First-principles data

r2SCAN meta-GGA run on Ca2Ag5Zn2 (P4/mmm), Ga substituting for Zn, 1 in 8 finished: density of states N(E) averaged over approximately EF ± 0.4 eV = 0.365 states/eV per atom
r2SCAN meta-GGA run on La8As5S3 (R-3m) finished: elastic stiffness constant C33 = 113.3 GPa, elastic stiffness constant C44 = 59.19 GPa, ν (Hill average) = 0.251, aggregate compressional wave velocity VP = 4.778 km/s, isotropic aggregate VS = 2.755 km/s, elastic Debye temperature θD = 299.2 K
r2SCAN meta-GGA run on ScZnVO4 (Imma), S substituting for O (next to 2 Sc, 1 V and 1 Zn), 1 in 16 finished: unit-cell edge length a = 6.031 Å, unit cell dimension b = 6.210 Å, cell length c = 8.677 Å, mean dopant–neighbour distance over the 4 closest atoms = 2.339 Å, relative change in volume per atom = 4.256 %
r2SCAN meta-GGA run on Cs2Rb2HgBi2 (R-3m), (11-20) surface, 15.9 Å film finished: surface energy = 0.21 J m⁻²
HISS run on RhCu2Al3 (11-20) (P-3m1, trigonal), 4.2 Å thick film finished: E_vac − EF = 4.83 eV
HSE06 hybrid DFT run on Hf3PtCu2Zn3 (P31m, trigonal), neutral C interstitial, 27-site supercell finished: density of states N(E) averaged over approximately EF ± 0.4 eV = 0.487 states/eV per atom
DFT (PBEsol) run on Sr2LaIr6Si6 (Fmmm, orthorhombic) (remark: doubtful: it relaxed to a cell whose proportions differ from the given one's by over 8%) finished: mean atomic volume = 17.3 Å³/atom
HSE06 hybrid DFT run on Ti2Pd9Ge (P4/mmm, tetragonal) finished: density of states N(E) averaged over approximately EF ± 0.4 eV = 0.185 states/eV per atom
HSE12s run on Mg6InGa5 (C2/m, monoclinic), neutral missing Ga atom (site 3 of 3), 24-site supercell finished: density of states N(E) averaged over approximately EF ± 0.4 eV = 0.340 states/eV per atom
DFT (PBEsol) run on FrSnAs (P63mc, hexagonal) finished: lowest optical phonon frequency at Γ (imaginary shown as negative) = 28.56 cm-1
HSE06 hybrid DFT run on V7Ge (1 0 0) (I4/mmm, tetragonal), 10.5 Å thick film finished: E_vac − EF = 4.58 eV
HISS run on Hf2SnSSe5 (Cm, monoclinic) finished: theoretical smallest direct gap = 1.636 eV, directionally averaged hole effective mass (harmonic mean) = 0.324 m₀
HSE06 hybrid DFT run on CaPt3Si (I4mm, tetragonal), neutral missing Si atom, 25-atom cell, μi = μi(pure element) (remark: doubtful: it includes the strain energy of another functional's geometry) finished: E_form = 3.79 eV
r2SCAN+SOC run on Ba4SbTe2Br (I4/mmm, tetragonal), neutral missing Sb atom, 40-atom cell, μi = μi(pure element) (remark: doubtful) finished: E_form = 3.65 eV
DD-RSH-CAM run on Sr3MoO6 (R-3, rhombohedral), La at the Sr position, sublattice concentration 1/12 finished: theoretical energy separation between the highest filled and lowest empty states = 3.231 eV, total spin magnetic moment of the cell = 1 Bohr magnetons, maximum atom-resolved spin moment = 0.616 Bohr magnetons
WC run on NbC (P-6m2) finished: density of states N(E) averaged over approximately EF ± 0.4 eV = 0.756 states/eV per atom